($\bar{1}$11) surface of HfF$_{4}$, ligand transfer F* + Hacac → acac* + HF, which hands acac to a top Hf atom (originally bonded to 6 F), in-plane supercell area: 1.78 nm2 by r2SCAN+rVV10 → oxygen-hafnium distance in the transition-state geometry, for the bond that forms 2.07 Å, hydrogen-fluorine distance in the transition-state geometry, for the bond that forms 1.21 Å, H-O separation at the saddle point (bond broken in the reaction) 1.13 Å, F-Hf separation at the saddle point (bond broken in the reaction) 2.17 Å, minimum possible magnitude of the TS imaginary frequency 207 cm⁻¹